Calculated properties

Compound & Case & Method & Remark & H − H(separated reactants) at 298 K [kJ mol⁻¹] \\
\hline
pre-reactive complex for the protonolysis reaction NbF$_5$ + H$_2$O$_2$ → Nb(OOH)F$_4$ + HF in the gas phase & singlet & ωB97M-V//ωB97X-D3(BJ) & not checked against measurements & -72.4 \\
reactant complex of the gas-phase reaction Hf(CH3O)(MeCp)2(CH3) + B(OH)(OSiH3)2 → Hf(OB(OSiH3)2)(CH3O)(MeCp)(CH3) + MeCpH & singlet; second reactant: a molecular model of boron's hydroxyl; surface modeled: silica; MeCpH: 1-methylcyclopentadiene & PBE0-D3(BJ)//ωB97X-D3(BJ) & not checked against measurements & -59.6 \\
reactant complex of the gas-phase reaction HfCpCl3 + SiF(OSiH3)3 → HfCpCl2F + SiCl(OSiH3)3 & singlet; second reactant: a molecular model of a fluoride; surface modeled: silica & ωB97M-V//ωB97X-D3(BJ) & not checked against measurements & -33.4 \\
the product complex of the gas-phase ligand exchange SnCl2 + AlH3 → SnHCl + AlH2Cl & singlet & PW6B95-D3(BJ)//ωB97X-D3(BJ) & not checked against measurements & -160.3 \\